DFT results

formula & space group & theory & mixing energy relative to CdHg2SeTe2 and ZnHg2SeTe2 in the C2 structure [meV/atom] \\
\hline
ZnCdHg4Se2Te4 & C2 & r2SCAN & 1.027 \\